DFT results

tetragonal Cs$_4$H$_3$F (I4/mmm, No. 139); HSE06 hybrid DFT; electron effective mass: 0.54 m_e
monoclinic PbTaNbO$_6$ (Cm, No. 8); r2SCAN meta-GGA; electron effective mass: 1.17 m_e
hexagonal Ba$_3$Pb$_3$Sr$_2$Ta$_4$O$_{18}$ (P$\bar{6}$, No. 174); GGA-PBEsol; electron effective mass: 1.14 m_e
tetragonal CsRbTe (P4/nmm, No. 129); r2SCAN+D3(BJ); electron effective mass: 0.33 m_e
ScAlO3 (R3c); GGA-PBEsol (remark: doubtful); electron effective mass: 2.67 m_e
ilmenite-type CaPbO$_3$ (R$\bar{3}$, No. 148); r2SCAN meta-GGA; electron effective mass: 0.38 m_e
rhombohedral Na$_5$LiO$_6$ (R32, No. 155); HSE06 hybrid DFT; electron effective mass: 0.61 m_e
tetragonal SrCdF$_4$ (I4$_1$/a, No. 88); vdW-DF2; electron effective mass: 0.54 m_e